SrY$_{2}$Sn$_{9}$ (space group P4/mmm), hafnium substitutional on yttrium (Hf$_{\mathrm{Y}}$), 1 in 4 by GAM (remark: doubtful: it includes the strain energy of another functional's geometry) => substitutional energy 2.2 eV
InAl4P5 (space group Cm), Si substituting for In, 1 in 5 by r2SCAN+SOC (remark: doubtful: it includes the strain energy of another functional's geometry) => substitutional energy 1.4 eV
Ti$_{3}$AgS$_{6}$ (space group P$\bar{3}$1c), selenium substitutional on sulfur (Se$_{\mathrm{S}}$), 1 in 24 by PET-OMat-S (machine-learned potential) => substitutional energy 0.3 eV
Pt$_{3}$Ni$_{2}$CuAl$_{6}$ (space group P2/m), gold substitutional on nickel (Au$_{\mathrm{Ni}}$), 1 in 4 by SOGGA (remark: doubtful: it includes the strain energy of another functional's geometry) => substitutional energy 0.7 eV
ordered Mg$_{0.5}$Zn$_{0.5}$S (space group Pmn2$_{1}$), aluminum substitutional on zinc (Al$_{\mathrm{Zn}}$), 1 in 16 by r²SCAN => substitutional energy 1.3 eV
Ti$_{3}$Mn$_{8}$Ga (space group P3m1), hafnium substitutional on titanium (Hf$_{\mathrm{Ti}}$) (next to 12 Mn and 4 Ti), 1 in 9 by r2SCAN+rVV10+SOC => substitutional energy 0.2 eV
ZnN$_{6}$ (space group C2), arsenic substitutional on zinc (As$_{\mathrm{Zn}}$), 1 in 4 by GGA-PBEsol => substitutional energy 3.0 eV
Ta2Nb2MoSe10 (space group Cm), Bi substituting for Se (site 8 of 10), 1 in 30 by r2SCAN+D3(BJ) => substitutional energy 2.0 eV
SrSn$_{2}$Te$_{3}$ (space group C2/m), phosphorus substitutional on tellurium (P$_{\mathrm{Te}}$) (site 1 of 2), 1 in 15 by r2SCAN-L (remark: doubtful: it includes the strain energy of another functional's geometry) => substitutional energy 1.4 eV
WCrCo$_{2}$ (space group P4/mmm), hafnium substitutional on tungsten (Hf$_{\mathrm{W}}$), 1 in 8 by GGA-PBEsol => substitutional energy 0.0 eV
Sn$_{2}$Mo$_{2}$S$_{7}$Te (space group Cm), niobium substitutional on molybdenum (Nb$_{\mathrm{Mo}}$), 1 in 6 by r²SCAN => substitutional energy -1.1 eV
W$_{3}$MoS$_{5}$Te$_{3}$ (space group P1), antimony substitutional on sulfur (Sb$_{\mathrm{S}}$) (site 4 of 5), 1 in 10 by rVV10 (remark: doubtful: it relaxed to a cell whose proportions differ from the given one's by over 8%) => substitutional energy 2.4 eV
SrAgCuSi2 (space group I-4m2), Zn substituting for Ag, 1 in 5 by SevenNet-0 (machine-learned potential) => substitutional energy -0.3 eV
CaCuF$_{5}$ (space group C2/c), sodium substitutional on calcium (Na$_{\mathrm{Ca}}$), 1 in 4 by MACE-MPA-0+D3(BJ) (machine-learned potential) (remark: not the ground state) => substitutional energy 5.9 eV
Y$_{2}$Pd$_{6}$P$_{3}$ (space group P31m), tantalum substitutional on yttrium (Ta$_{\mathrm{Y}}$), 1 in 6 by HSE (remark: doubtful: it includes the strain energy of another functional's geometry) => substitutional energy 3.5 eV
WMo3S6Te2 (space group P3m1), Cr substituting for Mo (site 1 of 3), 1 in 9 by r²SCAN (remark: doubtful: it includes the strain energy of another functional's geometry) => substitutional energy 1.4 eV
UCo$_{2}$Ge$_{2}$ (space group Cmmm), silicon substitutional on germanium (Si$_{\mathrm{Ge}}$) (site 1 of 2), 1 in 12 by GGA-PBEsol => substitutional energy -0.7 eV
C15 TiCo$_{2}$ (space group Fd$\bar{3}$m), calcium substitutional on titanium (Ca$_{\mathrm{Ti}}$), 1 in 8 by HSE => substitutional energy 2.1 eV
NaY$_{2}$AgSe$_{4}$ (space group P2/m), magnesium substitutional on silver (Mg$_{\mathrm{Ag}}$), 1 in 4 by LDA (remark: doubtful: it includes the strain energy of another functional's geometry) => substitutional energy -1.4 eV
In$_{4}$P$_{2}$AsSb (space group Cm), germanium substitutional on phosphorus (Ge$_{\mathrm{P}}$) (site 3 of 4), 1 in 8 by vdW-DF2 (remark: doubtful: it includes the strain energy of another functional's geometry) => substitutional energy 0.9 eV
tribarium silicate (space group I4/mcm), sodium substitutional on barium (Na$_{\mathrm{Ba}}$) (10-fold site), 1 in 12 by MACE-MPA-0 (machine-learned potential) => substitutional energy 2.9 eV
TiTa$_{2}$Sb (space group P4$_{2}$/mmc), molybdenum substitutional on titanium (Mo$_{\mathrm{Ti}}$), 1 in 8 by MS-PBEl (remark: doubtful: it includes the strain energy of another functional's geometry) => substitutional energy 0.1 eV
Cu3PSSe3 (space group Cm), Te substituting for Se (site 1 of 2), 1 in 12 by GGA-PBEsol => substitutional energy 0.5 eV
Cu$_{3}$SbSe$_{4}$ (space group I$\bar{4}$2m), silicon substitutional on copper (Si$_{\mathrm{Cu}}$) (site 2 of 2), 1 in 24 by SG4 (remark: doubtful: it includes the strain energy of another functional's geometry) => substitutional energy 0.3 eV
γ-anhydrous calcium sulfate (space group P6$_{4}$22), sodium substitutional on calcium (Na$_{\mathrm{Ca}}$), 1 in 6 by MACE-MPA-0 (machine-learned potential) => substitutional energy 4.2 eV
ordered Mg$_{0.5}$Zn$_{0.5}$O (space group P2/m), nitrogen substitutional on oxygen (N$_{\mathrm{O}}$) (next to 4 Mg and 2 Zn), 1 in 16 by r²SCAN => substitutional energy 5.5 eV
Sr$_{4}$SbTe$_{3}$ (space group Pm$\bar{3}$m), tin substitutional on antimony (Sn$_{\mathrm{Sb}}$), 1 in 4 by BEEF-vdW => substitutional energy 1.0 eV
LuLi2KSb2 (space group P-3m1), Li-site Mg, sublattice concentration 1/18 by rMS-RPBEl (remark: doubtful: it includes the strain energy of another functional's geometry) => substitutional energy 1.1 eV
RaPo$_{3}$ (space group P4/mbm), bismuth substitutional on polonium (Bi$_{\mathrm{Po}}$) (6-fold site), 1 in 24 by r²SCAN (remark: doubtful) => substitutional energy 1.1 eV
B-type scandium sesquioxide (space group #12), Na substituting for Sc (site 3 of 3), 1 out of 12 by r²SCAN => substitutional energy 9.1 eV
In$_{5}$GaN$_{6}$ (space group P2), aluminum substitutional on indium (Al$_{\mathrm{In}}$) (site 2 of 3), 1 in 10 by HSE (remark: doubtful: it includes the strain energy of another functional's geometry) => substitutional energy -2.6 eV
GeSb$_{4}$Se$_{4}$ (space group P$\bar{3}$m1), indium substitutional on germanium (In$_{\mathrm{Ge}}$), 1 in 4 by MACE-MPA-0 (machine-learned potential) (remark: doubtful: it includes the strain energy of another functional's geometry) => substitutional energy -0.4 eV